DFT results

Compound & Case & Method & Average first-shell bond length of Cd [angstrom] \\
\hline
wurtzite ZnO with Cd on 25% of the cation sites & (0001) film at -1% biaxial strain, one quasi-random Zn36Cd12O48 cell & r2SCAN+rVV10 & 2.170 \\